{"formula": "orthorhombic Hg₂PbSnS₄", "sg": "Cmmm, no. 65", "xc": "SevenNet-0 (machine-learned potential)", "ω_max(Γ) of the simulation cell [1/cm]": 216.7}
{"formula": "orthorhombic Ba₂CaHfZr₂O₉", "sg": "Amm2, no. 38", "xc": "SevenNet-l3i5 (machine-learned potential)", "ω_max(Γ) of the simulation cell [1/cm]": 768.9}
{"formula": "monoclinic InAlPAs", "sg": "Cm, no. 8", "xc": "PBEsol", "ω_max(Γ) of the simulation cell [1/cm]": 413.7}
{"formula": "AlGaPAs", "sg": "R3m", "xc": "PET-OMat-S (machine-learned potential)", "ω_max(Γ) of the simulation cell [1/cm]": 435.6}
{"formula": "Pb3Sn2Se4S", "sg": "Cm", "xc": "PET-OMat-S (machine-learned potential)", "ω_max(Γ) of the simulation cell [1/cm]": 169.2, "enthalpy of mixing ΔH_mix from the C2/m end members Pb₃Sn₂S₅ and Pb₃Sn₂Se₅ [meV/atom]": 3.821}
{"formula": "SnSiC2", "sg": "P-4m2", "xc": "LAK", "ω_max(Γ) of the simulation cell [1/cm]": 740.3, "enthalpy of mixing ΔH_mix from the F4̄3m end members SiC and SnC [meV/atom]": 139.5}
{"formula": "cubic Na₃LiI₄", "sg": "Pm3̄m, no. 221", "xc": "PBEsol", "ω_max(Γ) of the simulation cell [1/cm]": 143.4}
{"formula": "NaLiH2", "sg": "P4/mmm", "xc": "PET-MAD-S 1.6+D3(BJ) (machine-learned potential)", "ω_max(Γ) of the simulation cell [1/cm]": 1046, "enthalpy of mixing ΔH_mix from the Fm3̄m end members NaH and LiH [meV/atom]": 67.25}
{"formula": "Hg4TeS3", "sg": "P-43m", "xc": "LDA", "ω_max(Γ) of the simulation cell [1/cm]": 259.8, "enthalpy of mixing ΔH_mix from the F4̄3m end members HgTe and HgS [meV/atom]": 23.85}
{"formula": "rhombohedral Na₂TiMoO₆", "sg": "R3, no. 146", "xc": "PBEsol", "ω_max(Γ) of the simulation cell [1/cm]": 900.2}
{"formula": "rhombohedral La₂AlGaO₆", "sg": "R3̄, no. 148", "xc": "MACE-MPA-0+D3(BJ) (machine-learned potential)", "ω_max(Γ) of the simulation cell [1/cm]": 712.8}
{"formula": "tetragonal Sc₂CN", "sg": "P4/mmm, no. 123", "xc": "MACE-MPA-0 (machine-learned potential)", "ω_max(Γ) of the simulation cell [1/cm]": 516.7, "enthalpy of mixing ΔH_mix from the Fm3̄m end members ScN and ScC [meV/atom]": 61.84}
{"formula": "rhombohedral BST50", "sg": "R3m, no. 160", "xc": "r2SCAN", "ω_max(Γ) of the simulation cell [1/cm]": 804.9}
{"formula": "hafnon (hafnium orthosilicate)", "xc": "PBE", "ω_max(Γ) of the simulation cell [1/cm]": 993.2}
{"formula": "cubic CsRbSnI₆", "sg": "F4̄3m, no. 216", "xc": "PBEsol+D3(BJ)", "ω_max(Γ) of the simulation cell [1/cm]": 174.3}
{"formula": "tetragonal Ba₂SO", "sg": "P4/mmm, no. 123", "xc": "PBEsol", "ω_max(Γ) of the simulation cell [1/cm]": 223.9}